Simulation summary

| Formula | System | Functional | Remark | avg. cation Bader charge, cation plane no. 13 [e] | avg. cation Bader charge, cation plane no. 14 [e] | avg. cation Bader charge, cation plane no. 15 [e] | avg. cation Bader charge, cation plane no. 16 [e] | avg. cation Bader charge, cation plane no. 17 [e] |
|---|---|---|---|---|---|---|---|---|
| shorted capacitor of tetragonal (P4mm) BaTiO3 (001) on SrO-ended SrRuO3(001) and under TiN(001) | 17 cation planes thick, ending in TiO2, cubic perovskite SrRuO3 and rock-salt TiN strained to fit the film, abrupt single-domain model, polarized away from the top interface, planes counted from the interface that the polarization points away from | r2SCAN+rVV10 | not checked against measurements; the top electrode is strained by up to 6.1% | 2.29 | 1.56 | 2.29 | 1.56 | 2.28 |